{"compound": "monoclinic VZn7Hg8O16", "space_group": "C2/m, #12", "method": "r2SCANh", "formation energy per atom [eV per atom]": -1.03}
{"compound": "orthorhombic VNiNa2F7", "space_group": "Imma, #74", "method": "HSE06 hybrid DFT", "formation energy per atom [eV per atom]": -2.98}
{"compound": "monoclinic Fe3Mn2", "space_group": "C2/c, #15", "method": "r2SCAN meta-GGA", "formation energy per atom [eV per atom]": 0.17}
{"compound": "monoclinic V3HfO9", "space_group": "P21/c, #14", "method": "r2SCAN+U", "formation energy per atom [eV per atom]": -2.69}
{"compound": "monoclinic HgAg16Ca7Te16", "space_group": "C2/m, #12", "method": "HSEsol", "formation energy per atom [eV per atom]": -0.73}
{"compound": "orthorhombic VAgK2S4", "space_group": "Fddd, #70", "method": "r2SCAN meta-GGA", "formation energy per atom [eV per atom]": -1.12}
{"compound": "tetragonal TaTiSe", "space_group": "P4/nmm, #129", "system": "spin-unpolarized", "method": "r2SCAN+rVV10", "formation energy per atom [eV per atom]": -0.54}
{"compound": "rhombohedral AuFe3Sc2", "space_group": "R-3m, #166", "method": "r2SCAN meta-GGA", "formation energy per atom [eV per atom]": -0.26}
{"compound": "orthorhombic Au5V", "space_group": "Cmmm, #65", "method": "r2SCAN meta-GGA", "formation energy per atom [eV per atom]": -0.05}
{"compound": "SrCu", "space_group": "P63/mmc", "method": "r2SCAN meta-GGA", "formation energy per atom [eV per atom]": -0.08}
{"compound": "monoclinic Ag4Mg7Ca3", "space_group": "C2/m, #12", "method": "r2SCAN meta-GGA", "formation energy per atom [eV per atom]": -0.20}
{"compound": "tetragonal Pd5MgSe", "space_group": "P4/mmm, #123", "method": "r2SCAN meta-GGA", "formation energy per atom [eV per atom]": -0.43}
{"compound": "trigonal IrSr3", "space_group": "P-31m, #162", "method": "r2SCAN+rVV10", "formation energy per atom [eV per atom]": -0.07}
{"compound": "orthorhombic potassium strontium vanadate", "space_group": "Pnma, #62", "method": "r2SCAN+rVV10", "formation energy per atom [eV per atom]": -2.92}
{"compound": "Mn3Al2B2", "space_group": "Cmmm", "method": "r2SCAN meta-GGA", "formation energy per atom [eV per atom]": -0.35}
{"compound": "monoclinic SnSe3", "space_group": "P21/m, #11", "method": "optB86b-vdW", "formation energy per atom [eV per atom]": -0.17}
{"compound": "orthorhombic potassium thiocyanate", "space_group": "Pnma, #62", "measured": "KSCN (Pbcm): formation enthalpy -47.4 kcal/mol", "method": "r2SCAN meta-GGA", "formation energy per atom [eV per atom]": -0.51}
{"compound": "Ni2GaS3", "space_group": "I-4m2", "method": "r2SCAN meta-GGA", "formation energy per atom [eV per atom]": -0.54}
{"compound": "monoclinic AgSbBr4", "space_group": "P2/c, #13", "method": "r2SCAN+rVV10", "formation energy per atom [eV per atom]": -0.58}
{"compound": "monoclinic Ba6Sb3O2", "space_group": "C2/m, #12", "method": "r2SCAN meta-GGA", "formation energy per atom [eV per atom]": -1.70}
{"compound": "orthorhombic Ag3Pd2Y3", "space_group": "Cmcm, #63", "method": "r2SCAN+rVV10", "formation energy per atom [eV per atom]": -0.54}
{"compound": "rhombohedral perovskite AlBiO3", "method": "r2SCAN meta-GGA", "formation energy per atom [eV per atom]": -2.26}
{"compound": "orthorhombic RuMoP", "space_group": "Pnma, #62", "method": "r2SCAN meta-GGA", "formation energy per atom [eV per atom]": -0.56}
{"compound": "tetragonal Rh4HfHo3", "space_group": "P4/mmm, #123", "method": "r2SCAN meta-GGA", "formation energy per atom [eV per atom]": -0.97}
{"compound": "rhombohedral SnLa2CaO6", "space_group": "R-3, #148", "method": "HSE06 hybrid DFT", "formation energy per atom [eV per atom]": -2.90}
{"compound": "ZrTi3Ge2", "space_group": "I4mm", "method": "r2SCAN meta-GGA", "formation energy per atom [eV per atom]": -0.72}
{"compound": "orthorhombic RuCaO4", "space_group": "Cmcm, #63", "method": "r2SCAN meta-GGA", "formation energy per atom [eV per atom]": -1.72}
{"compound": "monoclinic AgLa4O7", "space_group": "C2/m, #12", "method": "HSE06 hybrid DFT", "formation energy per atom [eV per atom]": -2.92}
{"compound": "orthorhombic Sc3GeS2", "space_group": "Immm, #71", "method": "r2SCAN meta-GGA", "formation energy per atom [eV per atom]": -1.76}
{"compound": "Cu2HgGeTe4", "space_group": "I-42m", "method": "HSE06+D3", "formation energy per atom [eV per atom]": -0.15}
{"compound": "Rh5Ge3", "space_group": "Pbam", "method": "r2SCAN meta-GGA", "formation energy per atom [eV per atom]": -0.47}
{"compound": "monoclinic In3CuSb2Te2", "space_group": "C2, #5", "method": "r2SCAN+rVV10", "formation energy per atom [eV per atom]": -0.25}